compound; space group; theory; cell volume per atom [Å³/atom]
Co3MnO6; R3; PBE; 9